compound; symmetry; theory; formation energy [eV per atom]
hexagonal MoSeTe; P6̄m2, #187; vdW-DF-cx; -0.5
rhombohedral Al₃Pd₄Zn; R3̄m, #166; r²SCAN; -0.8
orthorhombic Ge₄Ir₃La₂; Cmcm, #63; r²SCAN; -0.9
orthorhombic BrCaCl; Pca2₁, #29; r²SCAN+rVV10; -2.5
orthorhombic CCo₂LuSi; Cmcm, #63; r²SCAN+rVV10; -0.6
LaAlGe; I41md; r²SCAN+rVV10; -0.8
trigonal BCl₂Hf₂; P3̄m1, #164; r²SCAN+rVV10; -1.6
orthorhombic B₂CTh; Pmma, #51; GGA-PBE; -0.5